First-principles data

Calculations on LiCu4Ga15As10S10 in P-4 with r²SCAN yield an average volume per atom of 20.8 A^3/atom.
Calculations on NiGeSe in Pca21, No. 29 with r²SCAN yield a rigidity modulus of 72 GPa and a Young modulus of 178 GPa.
Calculations on the (001) surface of Hf3AlN in Cmcm with r²SCAN yield a surface formation energy of 2.11 J m⁻².
With RPBE, we obtain for a (001)-oriented AgPtMn2 surface in P4/mmm, No. 123 (slab: large) a ΔE_H (RPBE) of -0.31 eV, a ΔE_N (RPBE) of -0.96 eV and a RPBE adsorption energy difference E_ads(H) − E_ads(N) of 0.65 eV.